Task: estimate the r2SCAN result for paired C-on-N and N-on-C antisites in Ta4C3N [Pm-3m, no. 221] (charge: 0).
Answer: swap energy ΔE_swap for two nearby atoms -0.43 eV

Q: What does r2SCAN give for paired Ga-on-Hf and Hf-on-Ga antisites in Hf2GaC [P6_3/mmc, no. 194] (charge: 0)?
A: The swap energy ΔE_swap for two nearby atoms is 5.14 eV.

Q: What does r2SCAN give for paired Ca-on-Ir and Ir-on-Ca antisites in CaIrO4 [P2_1, no. 4] (charge: 0)?
A: The swap energy ΔE_swap for two nearby atoms is 3.56 eV.

Task: estimate the r2SCAN result for paired Mg-on-V and V-on-Mg antisites in Mg2VO3(PO4) [Cm, no. 8] (charge: 0).
Answer: swap energy ΔE_swap for two nearby atoms 4.78 eV

Task: estimate the r2SCAN result for paired Li-on-Sr and Sr-on-Li antisites in LiSr3IrO6 [C2/c, no. 15] (charge: 0).
Answer: swap energy ΔE_swap for two nearby atoms 1.98 eV

Task: estimate the r2SCAN result for Ir and Nb on each other's sites in NbIr3 [Pm-3m] (charge: 0).
Answer: swap energy ΔE_swap for two nearby atoms 3.74 eV

Task: estimate the r2SCAN result for paired As-on-Hf and Hf-on-As antisites in Hf6C4As [Cmcm, no. 63] (charge: 0).
Answer: swap energy ΔE_swap for two nearby atoms 7.24 eV

Q: What does r2SCAN give for Li and Pt on each other's sites in Li2PtH2 [Immm] (charge: 0)?
A: The swap energy ΔE_swap for two nearby atoms is 2.10 eV.

Task: estimate the r2SCAN result for Al and Co on each other's sites in Nd3CoAlS7 [P63] (charge: 0).
Answer: swap energy ΔE_swap for two nearby atoms 0.78 eV

Q: What does r2SCAN give for paired O-on-Rh and Rh-on-O antisites in Rh2O3(II) (charge: 0)?
A: The swap energy ΔE_swap for two nearby atoms is 6.34 eV.

Task: estimate the r2SCAN result for paired S-on-Se and Se-on-S antisites in ordered ZnSe0.5S0.5 [R3m, no. 160] (charge: 0).
Answer: swap energy ΔE_swap for two nearby atoms -0.08 eV

Q: What does r2SCAN give for paired Ba-on-Ir and Ir-on-Ba antisites in BaIr2O6 [P-31m, no. 162] (charge: 0) (remark: ends as another defect, in which an exchanged atom lies far from the site that it was given)?
A: The swap energy ΔE_swap for two nearby atoms is 5.27 eV.

Q: What does r2SCAN give for paired In-on-Ti and Ti-on-In antisites in Ti2Co2In [Cmmm, no. 65] (charge: 0)?
A: The swap energy ΔE_swap for two nearby atoms is 1.67 eV.

Task: estimate the r2SCAN result for paired Mg-on-Si and Si-on-Mg antisites in CaMg3SiN4 [I4_1/a, no. 88] (charge: 0).
Answer: swap energy ΔE_swap for two nearby atoms 1.31 eV

Q: What does r2SCAN give for P and S on each other's sites in Sr2P2S6 [P21/c] (charge: 0)?
A: The swap energy ΔE_swap for two nearby atoms is 4.05 eV.

Q: What does r2SCAN give for Sn and V on each other's sites in SnV4O12 [C2] (charge: 0)?
A: The swap energy ΔE_swap for two nearby atoms is 1.83 eV.